| crystal | system | method | remark | result |
|---|---|---|---|---|
| Si$_{0.5}$Ge$_{0.5}$(100) with OH on each dimer's Si and H on its Ge, on alternate sides of the row | reaction Ge-H* + Ru(tmm)(CO)3 → Ge-Ru(CO)3(tmm·H)* (Ru(tmm)(CO)3 = tricarbonyl(trimethylenemethane)ruthenium), 1.22 nm² cell | r²SCAN+rVV10 | one random arrangement of the alloy | H–C separation at the saddle point for the bond that forms 1.24 Å; Ru–Ge separation at the saddle point for the bond that forms 3.97 Å; d$_{TS}$(Ge–H) of the bond cleaved in the reaction 2.29 Å; lower bound on the magnitude of the imaginary vibrational frequency at the transition state 209 1/cm |
| 4H-SiC(0001) slab with every top-layer silicon atom terminated by one hydrogen atom | reaction Si-H* + HfCp(NMe2)3 → Si-Hf(C5H5)(NMe2)2* + HNMe2 (HfCp(NMe2)3 = (cyclopentadienyl)tris(dimethylamido)hafnium), 0.98 nm² cell, gas at 10 Pa | transition-state theory on optB88-vdW//r²SCAN+rVV10 | r2SCAN+rVV10 missed its lab check on sticking probabilities; from a constrained structure, not a true saddle; on the hexagonally stacked one of this polytype's two terraces; with estimated vibrations | Arrhenius activation energy of the reaction from the adsorbed state at 250 °C 1.80 eV; log10(k/s⁻¹) from the adsorbed state at 250 °C -6.8; lg of the reactive collision probability at the surface at 250 °C -18.4 |
| a-SiO$_2$ (4.1 OH/nm²) | bis(hexafluoroacetylacetonato)copper adsorbed, 2.90 nm² cell, gas at 10 Pa | transition-state theory on ωB97M-V//r²SCAN+rVV10 | not checked against measurements; one patch of a glass that a learned potential made; the slab has a lower form | common logarithm of the fraction of sites occupied by the intact molecule at equilibrium at 250 °C, disregarding reactions -1.8 |
| OH-covered wurtzite CoO(0001) (5.7 bridging OH/nm²) as a model for the native oxide on Co | MoO2Cl2 adsorbed on a full inhibitor layer of acetylacetone (enol) (bound by Hacac + OH* → C5H7O2* + H2O; 2.8 per nm²), 1.40 nm² cell | r²SCAN+rVV10 | - | d$_{min}$(O_molecule–Co_surface) 1.97 Å; d$_{min}$(Mo_molecule–O_surface) 1.80 Å; vertical position of the precursor's Mo atom relative to the topmost non-hydrogen atom of the unperturbed layer, positive above -1.7 Å; net Bader charge of the adsorbed molecule -0.65 e |
| a-HfO$_2$ (6.7 OH/nm²) | reaction O-H* + GaMe3 → O-GaMe2* + CH4 (GaMe3 = trimethylgallium) at a full inhibitor layer of butanethiol (bound by BuSH + OH* → C4H9S* + H2O; 3.3 per nm²), less one molecule per cell,, 1.19 nm² cell | ωB97M-V//r²SCAN+rVV10 | not checked against measurements; one patch of a glass that a learned potential made | E$_{TS}$ relative to the separated reactants 0.03 eV; energy barrier with respect to the adsorbed state 1.07 eV; change in transition-state energy due to the inhibitor (inhibited − uninhibited, most favorable site on each) 0.40 eV; adsorbed-product state energy with respect to the isolated reactants -1.04 eV; overall energy change of reaction from isolated reactants to isolated products -0.89 eV |
| bare Cu(111) | H2O adsorbed on a full inhibitor layer of butanoic acid (bound by nPrCOOH → C4H7O2* + ½ H2; 6.1 per nm²), 1.48 nm² cell | rev-vdW-DF2//r²SCAN+rVV10 | r2SCAN+rVV10 missed its lab check on layers' densities and losses; includes a rearrangement of the surface | adsorption energy for molecular (undissociated) adsorption, negative if favorable -0.64 eV |
| bare TiN(100) | MoCl5 adsorbed on a full inhibitor layer of methanesulfonic acid (bound by MeSO3H → CH3SO3* + ½ H2; 5.6 per nm²), less one molecule per cell,, 1.78 nm² cell, gas at 10 Pa | transition-state theory on optB88-vdW//r²SCAN+rVV10 | not checked against measurements; each molecule is taken to wait as the bound ion; the adsorbed precursor is ionized, so this holds only at about one per cell; with estimated vibrations | common logarithm of the fraction of sites occupied by the intact molecule at equilibrium at 400 °C, disregarding reactions -3.1 |
| amorphous InGaZnO4 with 6.9 OH per nm² | bis(ethylcyclopentadienyl)ruthenium adsorbed on a full inhibitor layer of aniline (bound by aniline + OH* → C6H6N* + H2O; 4.3 per nm²), less one molecule per cell,, 1.16 nm² cell | transition-state theory on HSE06-D3(BJ)//r²SCAN+rVV10 | not checked against measurements; crowded by its periodic images; one patch of a glass that a learned potential made; the slab has a lower form; with estimated vibrations | Arrhenius E$_{des}$ for intact molecular desorption at 250 °C 0.84 eV; log10 of the first-order rate constant for molecular desorption in s⁻¹ at 150 °C 8.2; log10 of the first-order rate constant for molecular desorption in s⁻¹ at 250 °C 10.2; log10 of the first-order rate constant for molecular desorption in s⁻¹ at 350 °C 11.4 |
| clean (110) facet of W | reaction [C8H17S]* + MoCl5 → Cl* + [C8H17S]MoCl4 at a full inhibitor layer of 1-octanethiol (bound by OctSH → C8H17S* + ½ H2; 6.1 per nm²), 1.48 nm² cell | r²SCAN+rVV10 | - | QTAIM charge of the reacting W atom at the transition state 0.21 e; QTAIM charge of the reacting S atom at the transition state -0.58 e; QTAIM charge of the reacting Mo atom at the transition state 1.15 e; QTAIM charge of the reacting Cl atom at the transition state -0.61 e |
| clean (0001) facet of Co | reaction Ru(tmm)(CO)3 → Ru(tmm)(CO)2* + CO* (Ru(tmm)(CO)3 = tricarbonyl(trimethylenemethane)ruthenium) at a full inhibitor layer of trimethoxy(propyl)silane (bound by Si(nPr)(OMe)3 → SiC6H15O3* + ½ H2; 1.4 per nm²), 1.47 nm² cell | optB88-vdW//r²SCAN+rVV10 | not checked against measurements; the inhibitors move aside, over an unknown barrier | adsorbed-product state energy with respect to the isolated reactants -2.26 eV |
| clean (0001) facet of Ru | reaction HfCl4 → HfCl3* + Cl* at a full inhibitor layer of butyltrihydroxysilane (bound by Si(nBu)(OH)3 → SiC4H11O3* + ½ H2; 5.1 per nm²), less one molecule per cell,, 1.57 nm² cell | r²SCAN+rVV10 | not checked against measurements; the reference layer relaxed to a lower form | adsorbed-product state energy with respect to the isolated reactants -1.61 eV |
| a-Si$_3$N$_4$ slab terminated by NH$_2$ (4.3 nm⁻²) and NH (4.3 nm⁻²) | reaction N-H* + Ru(EtCp)2 → N-Ru(EtCp)* + EtCpH (Ru(EtCp)2 = bis(ethylcyclopentadienyl)ruthenium) at a full inhibitor layer of pinacolborane (bound by HBpin + H* → BC6H12O2* + H2; 1.7 per nm²), less one molecule per cell,, 1.16 nm² cell | r²SCAN+rVV10 | one patch of a glass that a learned potential made; the slab has a lower form | H–C distance of the forming or breaking bond in the activated complex 1.28 Å; Ru–N distance of the forming or breaking bond in the activated complex 2.14 Å; N–H distance of the forming or breaking bond in the activated complex 1.41 Å; r$_{TS}$(Ru–C), shortest of 5 reacting contacts 2.17 Å; reacting Ru-C distance at the transition state, longest of 5 2.95 Å |
| amorphous MoO3 with 4.1 OH per nm² (a model of molybdenum's native oxide), carrying the product of O-H* + Ru(dmpd)2 → O-Ru(dmpd)* + Hdmpd | reaction Ru(dmpd)* + H2 → RuH(dmpd)* + H* (with that H on an atom that held the fragment), 1.46 nm² cell, gas at 10 Pa | transition-state theory on optB88-vdW//r²SCAN+rVV10 | not checked against measurements; from a constrained structure, not a true saddle; one patch of a glass that a learned potential made; the precursor's own reaction is doubtful; with estimated vibrations | Arrhenius activation energy of the reaction from the adsorbed state at 250 °C 1.15 eV; log10(k/s⁻¹) from the adsorbed state at 250 °C 0.8; log10 of the rate constant of the reverse reaction in s⁻¹ at 250 °C 2.1; lg(r$_f$ / s⁻¹) per site, reverse reaction excluded, T = 250 °C -6.9 |
| clean (110) facet of Mo | reaction Ta(NtBu)(NMe2)3 → Ta(NtBu)(NMe2)2* + NMe2* (Ta(NtBu)(NMe2)3 = (tert-butylimido)tris(dimethylamido)tantalum) at a full inhibitor layer of butanethiol (bound by BuSH → C4H9S* + ½ H2; 5.9 per nm²), less one molecule per cell,, 1.54 nm² cell, gas at 10 Pa | transition-state theory on optB88-vdW//r²SCAN+rVV10 | not checked against measurements; from a constrained structure, not a true saddle; its electronic state is in doubt; the final products' energy is unknown; the inhibitors move aside, over an unknown barrier; with estimated vibrations | base-10 logarithm of the per-site net rate in s⁻¹ at 150 °C, assuming no competing reactions -67.2; base-10 logarithm of the per-site net rate in s⁻¹ at 250 °C, assuming no competing reactions -55.5; base-10 logarithm of the per-site net rate in s⁻¹ at 350 °C, assuming no competing reactions -47.6 |
| hydroxylated wz-ZnO(0001) slab with a bridging OH surface density of 5.6 nm⁻² | MoCl5 adsorbed, 1.08 nm² cell | transition-state theory on ωB97M-V//r²SCAN+rVV10 | not checked against measurements; includes a rearrangement of the surface; the polar slab has an unscreened field | Arrhenius E$_{des}$ for intact molecular desorption at 250 °C 4.88 eV; log10 of the first-order rate constant for molecular desorption in s⁻¹ at 150 °C -40.2; log10 of the first-order rate constant for molecular desorption in s⁻¹ at 250 °C -29.1; log10 of the first-order rate constant for molecular desorption in s⁻¹ at 350 °C -21.5; log10 of the first-order rate constant for molecular desorption in s⁻¹ at 450 °C -16.1 |
| clean (111) facet of Pt | reaction Ru(EtCp)(NC4H4) → C11H12NRu* + H* (by C-H scission; Ru(EtCp)(NC4H4) = (ethylcyclopentadienyl)(pyrrolyl)ruthenium), 1.07 nm² cell, gas at 10 Pa | transition-state theory on optB88-vdW//r²SCAN+rVV10 | r2SCAN+rVV10 missed its lab check on sticking probabilities; a lower, reacted state exists; its electronic state is in doubt | base-10 logarithm of the per-site net rate in s⁻¹ at 150 °C, assuming no competing reactions 4.2; base-10 logarithm of the per-site net rate in s⁻¹ at 250 °C, assuming no competing reactions 4.2; base-10 logarithm of the per-site net rate in s⁻¹ at 350 °C, assuming no competing reactions 4.1; base-10 logarithm of the per-site net rate in s⁻¹ at 450 °C, assuming no competing reactions 4.1 |
| Si(100)-(2×1), with one H on each dimer atom, carrying the product of Si-H* + Mo(NMe2)4 → Si-Mo(NMe2)3* + HNMe2 | H2 adsorbed, 1.18 nm² cell, gas at 10 Pa | transition-state theory on HSE06-D3(BJ)//r²SCAN+rVV10 | not checked against measurements; the precursor's own reaction is doubtful | common logarithm of the fraction of sites occupied by the intact molecule at equilibrium at 250 °C, disregarding reactions -10.4 |
| rutile SnO$_2$(110), hydroxylated (terminal OH: 4.7 nm⁻², bridging OH: 4.7 nm⁻²) | tetrakis(dimethylamido)hafnium adsorbed, 1.29 nm² cell | optB88-vdW//r²SCAN+rVV10 | not checked against measurements; a lower, reacted state exists; an electron probably moves on adsorption; sensitive to the slab's thickness | adsorption energy for molecular (undissociated) adsorption, negative if favorable -1.66 eV |
| Cu2O(100) with 5.6 bridging OH per nm² (a model of copper's native oxide), carrying the product of O-H* + MoO2(acac)2 → O-MoO2(acac)* + Hacac | H2 adsorbed, 1.43 nm² cell | transition-state theory on HSE06-D3(BJ)//r²SCAN+rVV10 | not checked against measurements; the precursor's own reaction is doubtful | Arrhenius E$_{des}$ for intact molecular desorption at 250 °C 0.04 eV; log10 of the first-order rate constant for molecular desorption in s⁻¹ at 150 °C 12.7; log10 of the first-order rate constant for molecular desorption in s⁻¹ at 250 °C 12.8; log10 of the first-order rate constant for molecular desorption in s⁻¹ at 350 °C 12.9; log10 of the first-order rate constant for molecular desorption in s⁻¹ at 450 °C 12.9 |